low-density non-crystalline InGaZnO4 (mass density 4.75 g/cm³), O atom (neighbours Zn at 1.91 Å (which has 4 O), In at 2.07 Å (4 O), In at 2.20 Å (5 O); 2.87 Å from the defect) at an O vacancy (charge 0; the missing O was bonded to 3 In; nearest metals In at 1.8 Å, In at 1.9 Å, In at 2.3 Å, Ga at 3.2 Å and Zn at 3.6 Å); r²SCAN (remark: not checked against measurements; a learned potential made the glass; with the core hole its sign may differ); initial-state O 1s core-level shift (CLS) from the mean O binding energy in the defect-free film -0.11 eV; initial-state O 1s core-level binding energy shift relative to the same atom in the defect-free structure 0.22 eV